Simulation summary

W solute at a symmetric Σ11 (332)/[11̄0] tilt boundary in BCC Mo, substituted for Mo, areal solute concentration 4.3 atoms/nm² / r2SCAN + Landauer transport (remark: this method missed its lab check on pure metals' clean boundaries; the solute hardly binds there; the solute's site lies off the boundary plane; may not be converged) / excess specific resistance relative to the clean boundary 0.017 fΩ m² / RA 0.932 fΩ m² / average reflection probability R 52.8 % / Landauer conductance per unit area 0.5673 ×10¹⁵ S/m²